r2SCAN on r2SCAN+rVV10 geometries run on a free-standing (111) film of 5 cation layers cut from polar orthorhombic (Pca21) HfO2, polar axis c, in-plane lattice relaxed, with areas as cut, bare (remark: not checked against measurements) finished: energy of the crystal that it was cut from relative to the bulk monoclinic (P21/c) phase = 61.7 meV per cation, vacuum level at the polarization's positive face minus that at its negative face = -2.40 eV
r2SCAN on r2SCAN+rVV10 geometries run on freestanding (011)-oriented Hf0.5Zr0.5O2 thin film 8 cation layers thick, cut from the ferroelectric orthorhombic Pca2_1 phase, polar axis c, Hf and Zr in alternate planes, with 1 × (O replaced by 2 Cl) on each face per 37 Å² cell, faces named by its polarization as cut (remark: not checked against measurements) finished: energy of the crystal that it was cut from relative to the bulk monoclinic (P21/c) phase = 54.6 meV per cation